Simulation summary

Compound & Space group & System & Functional & ²⁷Al quadrupolar coupling constant [MHz] & Integrated spin magnetization in the atom's Voronoi volume [electrons] \\
\hline
α-Al2O3 & R-3c & Mg on Al's site next to Mg on Al's site, charge 0, spin 1, about Ci symmetry, nucleus: Al with 6 O at 1.83 to 2.01 Å, 1.84 Å from the atom with the most spin, mean of 2 alike & DD-PBE0 on HSE06 geometries & 2.78 & -0.008 \\